{"compound": "LaAl2Si2", "space_group": "P-3m1", "system": "neutral Al interstitial, 45-atom cell", "method": "hybrid DFT (HSE06)", "density of electronic states g(E) within roughly 0.4 eV on either side of the Fermi level [states/eV per atom]": 0.278}
{"compound": "MgCu2SiS2Te2", "space_group": "Fmm2", "method": "DFT-PBEsol", "calculated E_g [eV]": 0.62}
{"compound": "AgInSeTe", "space_group": "R3m", "system": "I substituting for Te, 1 in 7", "method": "BEEF-vdW", "remark": "doubtful: it includes the strain energy of another functional's geometry", "substitutional energy [eV]": -0.57}
{"compound": "Ba4Sr2AlGaO2", "space_group": "I4/mmm", "method": "vdW-DF3-opt1", "remark": "doubtful: the cell and its end members may not have kept one structure", "E_mix (ref. Ba2SrAlO and Ba2SrGaO, both P4/mmm) [meV per atom]": 0.254}
{"compound": "MnCo2Al", "space_group": "Fm-3m", "system": "Ir-on-Co substitution, 1 out of 16", "method": "hybrid DFT (HSE06)", "remark": "doubtful: it includes the strain energy of another functional's geometry", "substitutional energy [eV]": -2.14}
{"compound": "Rh4Ni", "space_group": "Immm", "method": "DFT-PBEsol", "wavenumber of the lowest-lying optical phonon at the Brillouin zone centre (negative if imaginary) [cm⁻¹]": 122.0}
{"compound": "NaBaTa2O6", "space_group": "Cmmm", "system": "neutral Na-on-Ta antisite, 30-atom cell", "method": "HISS", "density of electronic states g(E) within roughly 0.4 eV on either side of the Fermi level [states/eV per atom]": 0.445}
{"compound": "Na2H4AlO4Cl", "space_group": "P4/nmm", "system": "N-on-O substitution, 1 out of 16", "method": "HSEsol", "calculated energy gap between occupied and unoccupied states [eV]": 3.402, "total magnetic moment per cell [μB]": 1, "maximum atom-resolved spin moment [μB]": 0.595}